crystal  symmetry  functional  formation energy from the elements [eV per atom]
Ge₄Pd₅  R3̄  DFT-r2SCAN  -0.34